At the harmonic transition-state theory on r2SCAN+rVV10//rev-vdW-DF2 level, H2* → 2 H* on CH2CHCH2-precovered Ir(211) (1.8 CH2CHCH2/nm²) (1.09 nm² cell) (remark: the same calculation in rev-vdW-DF2 missed its lab check on clean surfaces' barriers; the saddle is mainly another motion than the bond's breaking) shows a common logarithm of the rate constant of the back reaction in s⁻¹ per site, at 300 °C and unit coverages of -1.8 and a log10 of the reactive uptake coefficient at 300 °C, excluding site blocking by the layer of -1.6.